Simulation summary

Q: What does r2SCAN meta-GGA give for Ta6Si2O9N2 (space group P-3m1)?
A: The density is 10.09 g/cm³ and the cohesive energy of the solid is 7.13 eV per atom.

Task: estimate the HSE06 hybrid DFT result for OsSi7 (space group R-3).
Answer: calculated minimum vertical gap between the valence and conduction bands 1.01 eV

As measured, MnTa2O6 (manganotantalite, Pbcn) has a size of the birefringence of 0.15 (single crystal, at 589 nm).
Task: estimate the HSE06, on the structure from r2SCAN+U, of the electrons alone, at long wavelengths result for tapiolite-(Mn) (manganese(II) tantalate).
Answer: refr. index 2.193 and optical anisotropy Δn 0.043

Q: What does r2SCAN meta-GGA give for a (112)-oriented MnMgS2 surface (space group P-4m2)?
A: The surface formation energy is 0.66 J/m2.